First-principles data

[DFT-r2SCAN] Ni₂MnGe (space group Cmcm, no. 63): plasma frequency = 4.24 eV, RMS Fermi velocity = 5.43 ×10⁵ m/s, resistivity–mean free path product (ρλ) = 15.6 ×10⁻¹⁶ Ω m², minimum plasma energy ħω_p = 3.63 eV, maximum plasma frequency = 5.23 eV, resistivity × MFP along the best axis = 10.1 ×10⁻¹⁶ Ω m²
[DFT-r2SCAN] SrAu₃Ga₅ (space group Cmcm, no. 63): volume per atom = 20.3 A^3/atom
[DFT-r2SCAN] LaTiN2 (space group Pmmn): avg. Bader vol. (La) = 19.7 Å3, avg. Bader vol. (Ti) = 8.2 Å3, avg. Bader vol. (N) = 14.0 Å3
[r²SCAN+SOC] K₃NaBr₄ (space group Cmmm, no. 65): spin splitting of the valence band = 0.00 meV, valence-band spin-splitting constant = 0.00 eV Å, CB spin splitting = 0.00 meV, conduction-band spin-splitting constant α = 0.00 eV Å
[DFT-r2SCAN] Al2Am2SiO7 (space group P21): magnetization = 1.00 T, spin polarization P at the Fermi energy = 95 %
[r²SCAN+U] AlUTiO6 (space group P-31c): m_e* (∥ ab) = 2.6 mₑ, electron effective mass along c = 2.7 mₑ
[DFT-r2SCAN] Ti₂CoAg (space group P4/mmm, no. 123): optical reflectivity R at 450 nm = 48 %, optical reflectivity R at 550 nm = 47 %, optical reflectivity R at 633 nm = 51 %, optical reflectivity R at 650 nm = 52 %
[DFT-r2SCAN] Ta₆Zn₇ (space group R3̄m, no. 166): heat of formation = -0.15 eV/atom